Calculated properties

| Compound | Space group | Method | Result |
|---|---|---|---|
| Se4Sn2Sr | #63 | r²SCAN+rVV10 | occupation n_5s per Sn atom 1.6; occupied Sn 5s band centre relative to EF -6.88 eV; occupation n_5p per Sn atom 1.9; occupation n_4p per Se atom 4.7; occupied Se 4p band centre relative to EF -2.91 eV |
| AgGaSeTe | #24 | HSE06 hybrid DFT | computed energy gap 1.3 eV |
| Sc8NiCu2 | C2/m | r2SCAN meta-GGA | resistivity–mean free path product along the worst axis 67.6 ×10⁻¹⁶ Ω m²; transport spin polarization 37 % |
| Am5CmN6 | #12 | r2SCAN meta-GGA | first-neighbor distance r(Am–N) 2.48 Å; Cm–N nearest-neighbor distance 2.52 Å |
| LaC | C2/m | r²SCAN+rVV10 | average Bader charge of La 1.19 e; average Bader charge of C -1.19 e |
| CuLaSSe2Sr | #63 | r²SCAN+rVV10 | ∂Eg/∂p -30.5 meV/GPa; computed V(dE_g/dV) 1.64 eV; computed derivative of the smallest direct gap with respect to ln V 0.13 eV; hydrostatic bulk modulus 53.8 GPa |
| Sc3Bi2Sb | Immm | r²SCAN+rVV10 | E_f -0.9 eV/atom |
| Ca3Cu3Ni | #12 | r2SCAN meta-GGA | Drude plasma frequency 3.25 eV; root-mean-square Fermi velocity 4.36 ×10⁵ m/s; interconnect figure of merit ρλ 22.3 ×10⁻¹⁶ Ω m²; minimum plasma energy ħω_p 2.65 eV; maximum Drude plasma frequency 3.70 eV; ρλ product along the best axis 18.1 ×10⁻¹⁶ Ω m² |
| P2PtSe3Y6 | #12 | r2SCAN meta-GGA | imaginary dielectric function ε2 (interband only) at 3 eV 5.8; imaginary dielectric function ε2 (interband only) at 5 eV 7.7 |
| CaSe4ThTl2 | #10 | r²SCAN+rVV10 | me*[010] 0.73 m_0; effective mass of electrons at an angle of 4° to [101] 2.0 m_0; effective mass of electrons at an angle of 9° to [10−1] 5.9 m_0 |
| HfNTaZr2 | #123 | r2SCAN meta-GGA | Vzz at the N nucleus -0.56 ×10²¹ V/m²; quadrupole asymmetry parameter for nitrogen 0.00; absolute value of the nuclear quadrupole coupling constant of nitrogen 0.277 MHz; highest nuclear quadrupole resonance frequency of nitrogen 0.207 MHz |
| Ca2FSr | #227 | r²SCAN+rVV10 | volume per atom 36 Å^3/atom |
| NaLi3Pa4O12 | Im-3 | r²SCAN shifted to the HSE06 gap+SOC | long-wavelength refractive index 1.97; electronic contribution to the dielectric constant 3.86; refractive index at a wavelength of 589 nm 2.00; Abbe value 37; direct absorption onset at α = 1 μm⁻¹ 4.92 eV; computed onset energy in excess of the band gap Eg 0.41 eV |
| C9H19B10N | #2 | r²SCAN+rVV10 | volume per atom 9 Å^3/atom |
| Co4Fe3Mn | #229 | r2SCAN meta-GGA | bare Drude plasma energy 5.50 eV; lowest plasmon energy 8.94 eV; localised surface plasmon Q factor (−ε1/ε2) for 633 nm light 0.00; total solar absorptance of an opaque surface 41 %; VLT (10 nm film) 22 %; average interband contribution to Im(ε) in the 800–2500 nm range 20 |
| AsCuGa2Se2 | #119 | r²SCAN shifted to the HSE06 gap | computed onset energy in excess of the band gap Eg 0.02 eV; direct absorption onset at α = 10 μm⁻¹ 2.09 eV; direct contribution to the absorption coefficient at 589 nm 11 per μm; ideal solar cell efficiency for a 0.5 μm thick absorber with direct absorption only 28.0 % |